Formula & Space group & Case & Functional & Remark & Result \\
\hline
In6As5Sb & #5 & - & optB88-vdW & doubtful: the k-points may have missed a band edge, or a crossing of bands & theoretical gap between filled and empty levels 0.033 eV \\
Cd3ZnSeTe3 & #25 & Sb-on-Cd substitution (next to 1 Se and 3 Te), 1/12 substitution & HSE06 hybrid DFT & - & theoretical gap between filled and empty levels 0.607 eV; net spin moment of the cell 1 μB; largest spin moment on one atom 0.341 μB \\
In6N4PAs & #156 & neutral As on the In site (site 5 of 6), cell size N_atoms = 36 & MS1 & - & theoretical gap between filled and empty levels 0.000 eV \\
Sb2Se2Te & R3m & Re substituting for Sb (next to 6 Se), 1 in 14 & r2SCAN meta-GGA & - & theoretical gap between filled and empty levels 0.000 eV \\